At the DFT-PBEsol level, intermetallic NbWCuAl₃ (R3m, no. 160) shows a C33 of 397.4 GPa, a C44 of 123.9 GPa, a Poisson's ratio (Voigt–Reuss–Hill average) of 0.217, a speed of sound (longitudinal, polycrystalline) of 6.519 km s⁻¹, a shear sound speed (polycrystalline) of 3.921 km s⁻¹ and a θD^el of 532.2 K. At the DFT-PBEsol level, intermetallic RuNi₃Al₄ (P4/mmm, no. 123) shows a C33 of 226.9 GPa, a C44 of 119.9 GPa, a Poisson's ratio (Voigt–Reuss–Hill average) of 0.310, a speed of sound (longitudinal, polycrystalline) of 6.600 km s⁻¹, a shear sound speed (polycrystalline) of 3.461 km s⁻¹ and a θD^el of 501.3 K. According to DFT-PBEsol, intermetallic Nb₇V (I4/mmm, no. 139) has a C33 of 266.1 GPa, a C44 of 18.81 GPa, a Poisson's ratio (Voigt–Reuss–Hill average) of 0.423, a speed of sound (longitudinal, polycrystalline) of 5.082 km s⁻¹, a shear sound speed (polycrystalline) of 1.860 km s⁻¹ and a θD^el of 244.6 K. According to PBE0, the rubidium sodium magnesium arsenide RbNaMg₂As₂ (P4mm, no. 99) has a C33 of 23.04 GPa, a C44 of 9.38 GPa, a Poisson's ratio (Voigt–Reuss–Hill average) of 0.228, a speed of sound (longitudinal, polycrystalline) of 3.683 km s⁻¹, a shear sound speed (polycrystalline) of 2.186 km s⁻¹ and a θD^el of 239.8 K. At the DFT-PBEsol level, HfSiO4 (I41/amd) shows a C33 of 491.9 GPa, a C44 of 112.2 GPa, a Poisson's ratio (Voigt–Reuss–Hill average) of 0.296, a speed of sound (longitudinal, polycrystalline) of 7.394 km s⁻¹, a shear sound speed (polycrystalline) of 3.982 km s⁻¹ and a θD^el of 600.7 K. At the DFT-PBEsol level, the lithium lead phosphide LiPbP (P4/nmm, no. 129) shows a C33 of 94.46 GPa, a C44 of 14.67 GPa, a Poisson's ratio (Voigt–Reuss–Hill average) of 0.284, a speed of sound (longitudinal, polycrystalline) of 3.580 km s⁻¹, a shear sound speed (polycrystalline) of 1.968 km s⁻¹ and a θD^el of 240.8 K. At the DFT-PBEsol level, SrCaHg2Sn2 (P3m1) shows a C33 of 61.99 GPa, a C44 of 36.69 GPa, a Poisson's ratio (Voigt–Reuss–Hill average) of 0.247, a speed of sound (longitudinal, polycrystalline) of 3.288 km s⁻¹, a shear sound speed (polycrystalline) of 1.906 km s⁻¹ and a θD^el of 210.6 K. According to HISS, NbGeP (P4/nmm, no. 129) has a C33 of 446.3 GPa, a C44 of 95.34 GPa, a Poisson's ratio (Voigt–Reuss–Hill average) of 0.223, a speed of sound (longitudinal, polycrystalline) of 7.044 km s⁻¹, a shear sound speed (polycrystalline) of 4.207 km s⁻¹ and a θD^el of 555.0 K. At the DFT-PBEsol level, the titanium zirconium niobium silicide TiZrNb₂Si₂ (I4mm, no. 107) shows a C33 of 333.2 GPa, a C44 of 74.27 GPa and a Poisson's ratio (Voigt–Reuss–Hill average) of 0.355. According to DFT-PBEsol, SrSi₄O₉ (P-6c2, no. 188) has a C33 of 311.7 GPa, a C44 of 65.65 GPa, a maximum zone-centre phonon frequency ω_max of the modelled cell of 1145 cm^-1, a Poisson's ratio (Voigt–Reuss–Hill average) of 0.277, a speed of sound (longitudinal, polycrystalline) of 8.286 km s⁻¹ and a shear sound speed (polycrystalline) of 4.602 km s⁻¹. At the BEEF-vdW level, the lanthanum palladium zinc germanide LaPdZnGe₂ (I-4m2, no. 119) shows a C33 of 139.5 GPa, a C44 of 44.71 GPa, a Poisson's ratio (Voigt–Reuss–Hill average) of 0.288, a speed of sound (longitudinal, polycrystalline) of 4.323 km s⁻¹, a shear sound speed (polycrystalline) of 2.359 km s⁻¹ and a θD^el of 288.4 K. At the DFT-PBEsol level, Zr3Cu2NiGa3 (P-62m) shows a C33 of 202.8 GPa, a C44 of 107.5 GPa, a Poisson's ratio (Voigt–Reuss–Hill average) of 0.271, a speed of sound (longitudinal, polycrystalline) of 5.603 km s⁻¹, a shear sound speed (polycrystalline) of 3.140 km s⁻¹ and a θD^el of 416.2 K.